DFT results

## hydroxylated monoclinic HfO2(001) surface (7.6 bridging OH/nm²), Hf atom (in Cl2HHfO; bonded to O and 2 Cl, and to 3 O of the surface) of the adsorbed product of the step O-HfCl3* + H2O → O-HfCl2(OH)* + HCl (earlier: HfCl4 binds at O-H and loses Cl as HCl), coverage 0.95 per nm²
HSE06 ΔSCF on r²SCAN+rVV10 geometries results
remark: not checked against measurements; the product may have lower forms; less sure for a transition metal in a compound
core-level Hf 4f7/2 binding-energy shift (relative to Hf bonded to 4 Cl in gaseous HfCl4): -2.36 eV